## Fe6SnGe (space group P4/mmm)
GAM results
electronic DOS in a window of about ±0.2 eV centered on the Fermi energy: 0.494 states/eV per atom
spin polarisation in the vicinity of the Fermi level: -30.74 %
largest on-site spin moment: 2.782 Bohr magnetons

## ScTiPd$_6$ (space group #123), biaxially strained by +2% in the (001) plane
vdW-DF2 results
remark: doubtful
electronic DOS in a window of about ±0.2 eV centered on the Fermi energy: 0.393 states/eV per atom

## Co$_5$Pd (space group #164)
HISS results
remark: doubtful: the average over energy may be far from the value at the Fermi level itself, and can even change the other way
electronic DOS in a window of about ±0.2 eV centered on the Fermi energy: 0.172 states/eV per atom
spin polarisation in the vicinity of the Fermi level: 15.39 %

## Gd$_3$Ag$_3$Si$_2$Ge (space group #189)
HSE06 results
electronic DOS in a window of about ±0.2 eV centered on the Fermi energy: 0.109 states/eV per atom
spin polarisation in the vicinity of the Fermi level: 5.14 %
largest on-site spin moment: 7.061 Bohr magnetons

## Pt$_2$ZnAl$_2$ (space group #164), 8 GPa
HSEsol results
electronic DOS in a window of about ±0.2 eV centered on the Fermi energy: 0.245 states/eV per atom
polycrystalline shear modulus in the Voigt-Reuss-Hill approximation: 75.26 GPa
Young's modulus E in the Hill approximation: 201.1 GPa
C$_{11}$: 294.3 GPa
C$_{12}$: 154.9 GPa
C$_{13}$: 149.2 GPa

## ordered NiSi$_{0.25}$Ge$_{0.75}$ (space group #6)
LDA results
electronic DOS in a window of about ±0.2 eV centered on the Fermi energy: 0.261 states/eV per atom

## hexagonal Co$_3$N, spin polarisation off
LAK results
electronic DOS in a window of about ±0.2 eV centered on the Fermi energy: 1.633 states/eV per atom

## Ti4Mo3 (space group C2/m)
r2SCAN-L results
electronic DOS in a window of about ±0.2 eV centered on the Fermi energy: 1.312 states/eV per atom

## Co$_2$Au$_3$In$_2$Bi (space group #25), 4 GPa
r²SCAN results
electronic DOS in a window of about ±0.2 eV centered on the Fermi energy: 0.509 states/eV per atom
spin polarisation in the vicinity of the Fermi level: -43.54 %
largest on-site spin moment: 1.752 Bohr magnetons

## HfZr2C2 (space group Immm)
HSE06 results
electronic DOS in a window of about ±0.2 eV centered on the Fermi energy: 0.358 states/eV per atom
polycrystalline shear modulus in the Voigt-Reuss-Hill approximation: 123.2 GPa
Young's modulus E in the Hill approximation: 299.7 GPa
isotropic Poisson ratio (VRH): 0.216
speed of sound (longitudinal, polycrystalline): 6.386 km/s
transverse elastic wave velocity in the polycrystal: 3.841 km/s

## YFeIrSi$_2$ (space group #119), biaxially strained by -1% in the (001) plane
HSE06 results
electronic DOS in a window of about ±0.2 eV centered on the Fermi energy: 0.286 states/eV per atom
ΔE vs. the undeformed cell: 3.556 meV atom⁻¹
mean biaxial stress (tension positive): -3.723 GPa

## Sc$_3$Cu$_2$Zn (space group #123)
LDA results
electronic DOS in a window of about ±0.2 eV centered on the Fermi energy: 0.778 states/eV per atom

## Zr$_2$Si (space group #140), +2.4% strain along the [110] axis, no transverse cell relaxation
LDA results
electronic DOS in a window of about ±0.2 eV centered on the Fermi energy: 0.536 states/eV per atom

## Ir$_2$Ni (space group #164), biaxially strained by -1.5% in the (11-20) plane
PBEsol+SOC results
electronic DOS in a window of about ±0.2 eV centered on the Fermi energy: 1.268 states/eV per atom
mean Fermi velocity ⟨v$_F$⟩: 3.790 10⁵ m/s

## Ag$_2$AuAl (space group #123)
LDA results
electronic DOS in a window of about ±0.2 eV centered on the Fermi energy: 0.273 states/eV per atom
mean Fermi velocity ⟨v$_F$⟩: 9.566 10⁵ m/s

## Hg$_4$SrAs$_2$ (space group #166), -0.8% [11-20] uniaxial strain
r²SCAN results
electronic DOS in a window of about ±0.2 eV centered on the Fermi energy: 0.286 states/eV per atom
longitudinal stress in uniaxial tension (+) or compression (−): -0.168 GPa

## VC (space group #194), wurtzite-type initial configuration
vdW-DF results
electronic DOS in a window of about ±0.2 eV centered on the Fermi energy: 0.717 states/eV per atom
mean Fermi velocity ⟨v$_F$⟩: 3.427 10⁵ m/s

## BaRhSO$_6$ (space group #149)
AM05 results
electronic DOS in a window of about ±0.2 eV centered on the Fermi energy: 0.680 states/eV per atom
largest on-site spin moment: 0.001 Bohr magnetons

## UFeS3 (space group Cmcm), +1.6% uniaxial strain along [001]
r²SCAN results
remark: doubtful: it relaxed to a cell whose proportions differ from the given one's by over 8%
electronic DOS in a window of about ±0.2 eV centered on the Fermi energy: 0.174 states/eV per atom
spin polarisation in the vicinity of the Fermi level: 40.73 %
largest on-site spin moment: 3.438 Bohr magnetons
ΔE vs. the undeformed cell: 0.283 meV atom⁻¹
longitudinal stress in uniaxial tension (+) or compression (−): 1.691 GPa

## Ti$_5$Se$_4$ (space group #87)
PBEsol results
electronic DOS in a window of about ±0.2 eV centered on the Fermi energy: 0.723 states/eV per atom

## Y$_2$CoNi$_4$Sn$_3$ (space group #115)
PBEsol+SOC results
electronic DOS in a window of about ±0.2 eV centered on the Fermi energy: 0.922 states/eV per atom
largest on-site spin moment: 1.611 Bohr magnetons
maximum absolute m$_{orb}$ over all atomic sites: 0.125 Bohr magnetons

## NbO (space group #221)
LDA results
electronic DOS in a window of about ±0.2 eV centered on the Fermi energy: 0.371 states/eV per atom

## Ta (space group Im-3m)
HSE06 results
electronic DOS in a window of about ±0.2 eV centered on the Fermi energy: 1.068 states/eV per atom
mean Fermi velocity ⟨v$_F$⟩: 7.089 10⁵ m/s

## ZnSe (space group P63/mmc)
r²SCAN results
electronic DOS in a window of about ±0.2 eV centered on the Fermi energy: 0.075 states/eV per atom

## ordered Hf$_{0.2}$Ti$_{0.8}$N (space group #71), +1% [010] uniaxial strain
LDA results
electronic DOS in a window of about ±0.2 eV centered on the Fermi energy: 0.412 states/eV per atom

## Ti$_7$Mn$_2$ (space group #12), biaxially strained by +0.8% in the (001) plane
r²SCAN results
electronic DOS in a window of about ±0.2 eV centered on the Fermi energy: 0.910 states/eV per atom
ΔE vs. the undeformed cell: 1.509 meV atom⁻¹
mean biaxial stress (tension positive): 2.084 GPa

## TiNi2Si3 (space group R3m), at 3 GPa
r²SCAN results
electronic DOS in a window of about ±0.2 eV centered on the Fermi energy: 0.217 states/eV per atom

## HfSnSSe$_3$ (space group #8)
optB88-vdW results
electronic DOS in a window of about ±0.2 eV centered on the Fermi energy: 0.229 states/eV per atom

## BaSrPt$_2$Sn$_6$ (space group #38)
HSE06 results
remark: doubtful
electronic DOS in a window of about ±0.2 eV centered on the Fermi energy: 0.361 states/eV per atom

## CaPdInGe (space group #160)
revTPSS results
electronic DOS in a window of about ±0.2 eV centered on the Fermi energy: 0.426 states/eV per atom
mean Fermi velocity ⟨v$_F$⟩: 6.374 10⁵ m/s

## Fr$_2$AgCl$_6$ (space group #225), 4.5 GPa
HSE06 results
electronic DOS in a window of about ±0.2 eV centered on the Fermi energy: 0.276 states/eV per atom

## LaZn$_2$GaAl (space group #44), biaxially strained by +0.5% in the (001) plane
v2-sregTM results
electronic DOS in a window of about ±0.2 eV centered on the Fermi energy: 0.296 states/eV per atom